Formula  Symmetry  System  Functional  Remark  Result  observed
FeCaSrBaS6  P42/mmc  -  HSE06 hybrid DFT  -  calculated energy band gap 0.00 eV  -
Ni3Ir  C2/m  -  vdW-DF-C09  -  calculated energy band gap 0.00 eV  -
Ti5Te4  I4/m  -3% uniaxial strain along [110]  r2SCAN meta-GGA  -  length of lattice vector c 3.787 Å; mass density 6.441 g/cm³; average nearest-neighbor distance 2.776 Å; shortest Te nearest-neighbour distance 2.764 Å; maximum first-shell Te–neighbour separation r_max 2.894 Å; average lateral strain 1.011 %  unstrained Ti5Te4 (Ti5Te4 type, I4/m): a = 10.16, c = 3.77 Å
MoV2S4Se2  P3m1  -  r2SCAN+rVV10  -  net spin moment 0.22 μB per atom  -
copper metasilicate (CuSiO3)  Pmma  -  mBEEF  not the ground state; doubtful  direction-averaged hole mass mh (harmonic mean) 2.175 mₑ  -
carbon dioxide-III  Cmce  -  PBEsol+D3(BJ)  -  direction-averaged hole mass mh (harmonic mean) 3.169 mₑ  -
BiAsSe3  P21/m  -  AM05  -  ΔHf -0.23 eV atom⁻¹  -
Au2NiSn  R3m  +5.4% shear strain between [1-100] and [0001]  HSE06 hybrid DFT  -  calculated energy band gap 0.00 eV  -
C10H6F2AuI4N2  P-1  -  HSE06+D3(BJ)  doubtful: the average over energy may be far from the value at the Fermi level itself, and can even change the other way  electronic DOS in a window of about ±0.4 eV centered on the Fermi energy 0.107 states/eV per atom  -
Fe2Ni3Co5  Amm2  lattice parameters set to Co5Ni3Pt2 values  DFT (PBEsol)  -  average nearest-neighbor distance 2.510 Å; mean Fe-site bond distance (CN = 12) 2.537 Å  -
AgGe2As3  Imm2  -  mBEEF  -  electronic DOS in a window of about ±0.2 eV centered on the Fermi energy 0.131 states/eV per atom  -
Al2Ge2O7  C2/m  at 9 GPa  r2SCAN meta-GGA  -  bulk modulus B0 218 GPa  -